Calculated properties

Compound & Space group & Case & measured & Method & Result \\
\hline
SnHgTl2Te4 & I-42m, tetragonal & (110) surface & - & r²SCAN+rVV10 & γ$_{surf}$ 0.32 J/m² \\
Ca2Si & Fm-3m & - & Ca2Si (PbCl2 type, Pnma): density 2.17 g/cm³ & r2SCAN & crystal density 1.96 g/cm³; E$_{coh}$ per atom 3.49 eV per atom \\
BaMn$_{2}$N$_{2}$ & I4/mmm, No. 139 & (001)-oriented surface & - & r2SCAN & work function φ 2.28 eV \\
lithium gallium telluride (LiGaTe$_{2}$) & P4$_{1}$2$_{1}$2, No. 92 & - & - & r2SCAN & volume 31.4 Å3/atom \\
ZnGeF$_{4}$ & Pnma, No. 62 & - & - & r2SCAN & formation enthalpy -2.35 eV per atom \\
MnGa$_{3}$O$_{6}$ & P-1, No. 2 & - & - & r²SCAN+U & crystal density 5.58 g/cm³; energy relative to the most stable decomposition products 11 meV/atom \\
Li2MgAs2 & Cm & - & - & r²SCAN+rVV10 & relative mass taken up as O$_{2}$ in the first step 8.5 % \\
Cu2Mn3Te4 & Pbcn & - & - & r2SCAN & volume 24.9 Å3/atom \\